Computed values

According to r2SCAN+rVV10, Rb₂ZrAs₂S₆ in P3̄ has a vib. free energy (50 K) of 32 meV atom⁻¹, a vib. free energy (100 K) of 27 meV atom⁻¹, a vib. free energy (200 K) of 5 meV atom⁻¹, a vib. free energy (298 K) of -27 meV atom⁻¹, a vib. free energy (600 K) of -168 meV atom⁻¹ and a vib. free energy (1000 K) of -413 meV atom⁻¹.
According to r2SCAN, MgSiO₃ in Pbca has a vib. free energy (50 K) of 93 meV atom⁻¹, a vib. free energy (100 K) of 92 meV atom⁻¹, a vib. free energy (200 K) of 87 meV atom⁻¹, a vib. free energy (298 K) of 77 meV atom⁻¹, a vib. free energy (600 K) of 14 meV atom⁻¹ and a vib. free energy (1000 K) of -122 meV atom⁻¹.
According to r2SCAN, Sc3MgN in Pm-3m has a vib. free energy (50 K) of 46 meV atom⁻¹, a vib. free energy (100 K) of 45 meV atom⁻¹, a vib. free energy (200 K) of 34 meV atom⁻¹, a vib. free energy (298 K) of 13 meV atom⁻¹, a vib. free energy (600 K) of -90 meV atom⁻¹ and a vib. free energy (1000 K) of -285 meV atom⁻¹.
According to r2SCAN, CdZnS₂ in Cm has a vib. free energy (50 K) of 35 meV atom⁻¹, a vib. free energy (100 K) of 30 meV atom⁻¹, a vib. free energy (200 K) of 11 meV atom⁻¹, a vib. free energy (298 K) of -18 meV atom⁻¹, a vib. free energy (600 K) of -150 meV atom⁻¹ and a vib. free energy (1000 K) of -384 meV atom⁻¹.